DFT results

Compound; System; Theory; Remark; Initial-state chemical shift of the O 1s binding energy from its mean in the defect-free film [eV]; Initial-state ΔBE(O 1s) vs. the same atom without the defect [eV]
amorphous InGaZnO4 (a-InGaZnO4); "O atom (bonded to 2 In, 1 Ga and 1 Zn; 3.60 Å from the defect) at an O vacancy holding two H (charge +2; as one H on metal and a hydroxyl; the missing O was bonded to 2 In and 1 Ga; nearest metals Ga at 1.8 Å, In at 2.1 Å, In at 3.0 Å, Ga at 3.7 Å and Ga at 3.7 Å)"; DFT-r2SCAN; "not checked against measurements; a learned potential made the glass; without the cell's charged background, about 0.2 eV higher per unit of positive charge; with the core hole its sign may differ"; 0.50; 0.12